Calculated properties

rev-vdW-DF2 predicts that the atomic O adsorbate on the W(100) slab (1.2 O atoms/nm², most stable site) has a maximum host-atom displacement Δr_max of 0.12 Å and a host deformation energy of 0.19 eV.